When IO2F (Cc) (+1% biaxial strain in the (010) plane) is calculated with rVV10, the lattice parameter along the a axis is 8.564 Å, the lattice parameter b is 5.451 Å, the unit-cell parameter c is 5.869 Å, the density is 4.589 g/cm^3, the avg. NN distance r_NN is 1.885 Å and the shortest center-to-vertex distance in the O coordination polyhedron is 1.790 Å.
When AsSeCl (#156) is calculated with HSE06+D3(BJ), the calculated energy gap is 1.7 eV.
We ran GGA-PBEsol on MgCd3S3Se (Pm) and found that its directionally averaged hole effective mass (harmonic mean) is 0.358 mₑ, its polycrystalline shear modulus in the Voigt-Reuss-Hill approximation is 16.54 GPa, its VRH-averaged elastic modulus E is 45.26 GPa, its Poisson's ratio (Voigt–Reuss–Hill average) is 0.368, its polycrystalline longitudinal elastic wave velocity v_l is 4.216 km/s and its polycrystalline shear wave velocity is 1.925 km/s.
We ran HSE on CdSnSiO₅ (#15) (at 8 GPa) and found that its lattice parameter along the a axis is 6.542 Å, its lattice parameter b is 8.645 Å, its unit-cell parameter c is 7.098 Å, its density is 6.115 g/cm^3, its avg. NN distance r_NN is 1.769 Å and its shortest center-to-vertex distance in the Si coordination polyhedron is 1.623 Å.
We ran PET-OMAD-S (machine-learned potential) on Ca₄Zn (#87) and found that its average volume per atom is 34 A^3/atom.
We ran r²SCAN on CaCd₃O₄ (#221) and found that its E_f is -1.8 eV/atom.
We ran GW (G0W0 from r2SCAN) on ordered In₀.₇₅Al₀.₂₅As₀.₅Sb₀.₅ (#25) and found that its calculated direct band gap is 0.519 eV.
When LaAuGa₆ (#123) is calculated with GGA-PBEsol, the average volume per atom is 19 A^3/atom.
When Ba₅Ga (#123) is calculated with GGA-PBEsol, the basal-plane resistivity scaling figure of merit (ρ_0λ) is 21.32 10⁻¹⁶ Ω m², the ρλ along the c-axis is 28.90 10⁻¹⁶ Ω m², the Poisson's ratio (Voigt–Reuss–Hill average) is 0.229, the polycrystalline longitudinal elastic wave velocity v_l is 2.186 km/s, the polycrystalline shear wave velocity is 1.296 km/s and the θ_D from elastic constants is 117.0 K.
We ran GGA-PBEsol on MnPtCu₂ (#139) and found that its N(E) within ~0.2 eV of E_F is 0.414 states/eV per atom, its average v_F is 5.837 10⁵ m/s, its spin polarisation of the electronic states near the Fermi level is -12.94 % and its max. atomic spin moment m_s is 3.650 μ_B.
When WCu₄ (#166) is calculated with r²SCAN, the average volume per atom is 13 A^3/atom.
We ran r²SCAN on HfZr₂VN₄ (#10) and found that its average volume per atom is 11 A^3/atom.
We ran GGA-PBEsol on Sr3SeTe2 (P-3m1) and found that its static ε_r is 12.
We ran GGA-PBEsol on magnesium hafnate (#12) and found that its CBM effective mass is 0.40 mₑ.
We ran HSE12s on titanium orthosilicate (#82) and found that its calculated energy gap is 6.3 eV.
We ran r²SCAN on ordered Hf₀.₅Zr₀.₅TaGe (#107) and found that its N(E) within ~0.2 eV of E_F is 0.400 states/eV per atom.
When MgLaNi₄ (#216) is calculated with GGA-PBEsol, the average volume per atom is 14 A^3/atom.
We ran HSE on TiV3C4 (Pmm2) and found that its calculated energy gap is 0.0 eV.
We ran r²SCAN on ZrRuNiIn (#216) and found that its calculated energy gap is 0.0 eV.
We ran r²SCAN on Mo₂RuNi (#139) and found that its basal-plane resistivity scaling figure of merit (ρ_0λ) is 7.000 10⁻¹⁶ Ω m² and its ρλ along the c-axis is 10.09 10⁻¹⁶ Ω m².
When Pd₇Ga (#225) is calculated with GFN1-xTB (tight binding), the average volume per atom is 15 A^3/atom.
We ran GGA-PBEsol on SrAl2GaGe (Imm2) and found that its E_f is -0.3 eV/atom.
When ZrAgIn (F-43m) is calculated with MACE-MPA-0 (machine-learned potential), the min. optical phonon freq. at Γ (imag. as negative) is 134.8 1/cm.
We ran HSE on Zn5S4Te (I-4m2) and found that its calculated direct band gap is 2.209 eV and its directionally averaged hole effective mass (harmonic mean) is 0.461 mₑ.
When wolframite indium orthotantalate (+0.5% (001) biaxial strain) is calculated with r²SCAN, the min. optical phonon freq. at Γ (imag. as negative) is 107.5 1/cm.
We ran r²SCAN on HgSnF₆ (#148) and found that its min. optical phonon freq. at Γ (imag. as negative) is 86.10 1/cm.
When Ti₃TaAl₂C₂ (#156) (in the unit cell of Ti₃TaIn₂C₂) is calculated with r²SCAN, the N(E) within ~0.2 eV of E_F is 0.371 states/eV per atom.
We ran HISS on Ti2Au (I4/mmm) and found that its min. optical phonon freq. at Γ (imag. as negative) is 119.8 1/cm.
We ran GGA-PBEsol on LaAuZnAl₂ (#119) (remark: without LO-TO splitting) and found that its highest Γ-point phonon frequency is 357 1/cm.
We ran r2SCAN+SOC on Na₂ThP₂ (#164) ([0001] axis strained uniaxially by +4.5%) and found that its energy relative to the unstrained structure is 7.386 meV per atom and its uniaxial normal stress (compression negative) is 1.978 GPa.
When Ir₂Ag₃ (#166) is calculated with SevenNet-l3i5 (machine-learned potential), the elastic constant C44 is 17.42 GPa, the Poisson's ratio (Voigt–Reuss–Hill average) is 0.384, the polycrystalline longitudinal elastic wave velocity v_l is 3.774 km/s, the polycrystalline shear wave velocity is 1.637 km/s and the θ_D from elastic constants is 216.5 K.
We ran r²SCAN on delafossite silver aluminium oxide (#166) (at 6 GPa) and found that its polycrystalline shear modulus in the Voigt-Reuss-Hill approximation is 62.15 GPa, its VRH-averaged elastic modulus E is 169.1 GPa, its elastic constant C11 is 360.7 GPa, its elastic constant C12 is 106.0 GPa and its elastic constant C13 is 84.47 GPa.